Computed values

Cu₃Ge (Pm3̄m), (3 1 1)-oriented surface, 4.4 Å thick film
functional: PBEsol
surface energy γ: 1.26 J/m²

Ba3SiO (Pnma), (001) surface, 14.8 Å film
functional: PBEsol
surface energy γ: 0.47 J/m²

BaPdSiGe₂ (I4mm), (1 0 0)-oriented surface, 4.5 Å thick film
functional: PBEsol
surface energy γ: 0.86 J/m²

SrMg₂SnSi (I4mm), (1 0 0)-oriented surface, 6.9 Å thick film
functional: PBEsol
surface energy γ: 0.90 J/m²